DFT results

intermetallic Ca2PdAu in Cmmm by DFT (r2SCAN) => lattice constant a 5.048 Å, lattice constant b 5.052 Å, cell length c 7.067 Å, ρ_calc 7.067 g/cc, ⟨dNN⟩ 3.067 Å, average distance between Pd and its 8 nearest neighbours 3.053 Å
Y3Ru3Ga8 in C2/m, Cu substituting for Ru (4-fold site), 1 in 6 by DFT (r2SCAN) => lattice constant a 13.15 Å, lattice constant b 9.586 Å, cell length c 4.180 Å, ⟨dNN⟩ (dopant site, 4-fold coordination) 2.543 Å, volume change per atom -0.815 %
Mg2Rh3In in P4/mmm, Sn substituting for In, 1 in 4 by DFT (r2SCAN) => lattice constant a 3.143 Å, cell length c 9.317 Å, ⟨dNN⟩ (dopant site, 8-fold coordination) 2.708 Å, volume change per atom 0.034 %
hafnium zirconium carbide HfZr5C5 in P-1 by DFT (r2SCAN) => lattice constant a 4.697 Å, lattice constant b 5.749 Å, cell length c 6.662 Å
MoS2Te2W, sheet by DFT (r2SCAN) => lattice constant a 3.366 Å, lattice constant b 5.833 Å, out-of-plane distance between the outermost atoms 3.360 Å
lanthanum bismuth oxide LaBiO4 in P21/c by DFT (r2SCAN) => lattice constant a 7.946 Å, lattice constant b 5.706 Å, cell length c 8.002 Å, conventional-cell β 99.06 °
half-Heusler RhScTe, substitutional Ir impurity at the Rh site, 1 in 8 by DFT (r2SCAN) => lattice constant a 6.279 Å, ⟨dNN⟩ (dopant site, 8-fold coordination) 2.724 Å, volume change per atom 0.168 %
intermetallic TiTaMoRu in F-43m, substitutional Hf impurity at the Mo site, 1 in 8 by DFT (r2SCAN) => lattice constant a 6.314 Å, ⟨dNN⟩ (dopant site, 8-fold coordination) 2.830 Å, volume change per atom 1.197 %